DFT results

Formula	Symmetry	System	Theory	Theoretical band gap [eV]
La2 Lu1 O6 Sc1	P6̄m2, #187	-	HISS	5.7
As1 Ca1 Cl1 Zn1	R3̄m, #166	two-dimensional structure, 1-layer slab	HSE06+D3	1.8
Cs1 Se3	P1̄, #2	-	HSEsol	1.9
As1 Ga2 In1 N2	P3m1, #156	(112̄0) slab, 5.3 Å thick layer	HSE06	1.1